DFT results

Crystal & Case & Functional & Remark & Result \\
\hline
an N vacancy with added H near the interface of Al2O3 on GaN(0001) & 1.5 Å into the GaN from interface 1, the Ga face, (0001), of GaN against Al2O3 & HISS & one site in one model; a metastable level in HSE06; includes a wider rearrangement of the stack; its depth differs with its charge; the same calculation in HSE06 missed its lab check & (+1/0) charge transition level above the VBM of GaN 2.11 eV; (0/-1) charge transition level above the VBM of GaN 4.06 eV \\
V_N–O complex near the SiO2/GaN(1-100) interface & GaN side of interface 1, d = 0.5 Å & TASK & one site in one model; the same calculation in HSE06 missed its lab check & (+1/-1) charge transition level above the VBM of GaN 2.52 eV \\